Simulation summary

r2SCAN with semicore states predicts that a Zn atom (bonded to 4 O at 1.89 to 1.99 Å) in amorphous In-Ga-Zn-O (In:Ga:Zn = 2:1:2) (quenched sample no. 7, free of defects) (remark: such values missed their lab check; a learned potential made the glass) has a quadrupole coupling C_Q of ⁶⁷Zn of -16.4 MHz.

r²SCAN gives vacancy-mediated migration of Ta in Nb2N in P-31m (at a Nb lattice site with a paired Nb vacancy, rich limits bounded by the pure elements or by spontaneously forming vacancies, no competing compounds included) (remark: this method missed its lab check; diffusion in real samples may be far faster) an activation energy of diffusion with equilibrium vacancies (Nb-rich) of 6.37 eV and an activation energy of diffusion with equilibrium vacancies (N-rich) of 4.79 eV.

HSE gives an O vacancy with added 2 H near the interface of SiO2 on Si(001) (model 2) (0.8 Å from interface 1 on the Si side) (remark: one site in one model; not checked against measurements) a passivation reaction energy (negative if exothermic) exchanging atoms with H2 molecules (Fermi level at mid-gap of Si) of 0.01 eV.

RPBE on r2SCAN geometries gives Sn_Al in OsAl in Pm-3m (remark: not checked against measurements) a solution energy (against bulk Sn and bulk Al) of 1.95 eV.